First-principles data

r2SCAN run on AsB₄PSb₂ (space group Amm2), (010)-plane biaxial strain: -0.75% finished: minimum optical phonon frequency ω_min at the Γ point (imaginary modes negative) = 101.3 cm^-1, direction-averaged lattice contribution to the thermal conductivity at 300 K = 172.7 W/mK, κl,avg (300 K, no isotope scattering) = 208.9 W/mK